First-principles data

1. ZrTi2 in P6/mmm, under biaxial strain of +1% in the (0001) plane: DFT-PBEsol atomic volume 18.8 A^3/atom
2. MgTiOs2C4 in P4mm: rSCAN (remark: doubtful: it includes the strain energy of another functional's geometry) E_f 0.42 eV per atom
3. Pt2Au in P-3m1, on the lattice of Pt2Pd: DFT-PBE (remark: without LO-TO splitting) top zone-centre optical mode 173 cm-1
4. SrPbZrTiO6 in Pmm2, uniaxial strain ∥ [001]: +3%: DFT-PBE (remark: doubtful) electron effective mass m* 0.88 m_e